Computed values

| crystal | case | method | remark | O 1s binding energy shift in the initial-state approximation, relative to the O mean in the pristine film [eV] | initial-state contribution to the O 1s binding energy shift, referenced to the same atom with no defect present [eV] |
|---|---|---|---|---|---|
| amorphous InGaZnO4 (cooled at 270 K/ps) | O atom (neighbours Zn at 1.93 Å (which has 4 O), Zn at 2.04 Å (4 O), Zn at 2.10 Å (3 O), In at 2.14 Å (5 O); 2.95 Å from the defect) at an O vacancy holding two H (charge 0; as two H on metals; the missing O was bonded to 3 Zn; nearest metals Zn at 1.6 Å, Zn at 2.1 Å, Zn at 2.3 Å, Zn at 3.1 Å and In at 3.7 Å) | r²SCAN | not checked against measurements; a learned potential made the glass; with the core hole its sign may differ | 0.57 | 0.31 |